diamond cubic Si [Fd-3m], Se on Si's site next to interstitial Cl, charge 0, spin 1/2, about Cs symmetry, nucleus: Si with 1 Cl at 2.06 Å and 3 Si at 2.32 to 2.33 Å, 4.76 Å from the atom with the most spin by PBEsol on HSE06 geometries (remark: probably depends on the cell's size; sensitive to the k-mesh) → atomic spin population (Voronoi partitioning) 0.017 electrons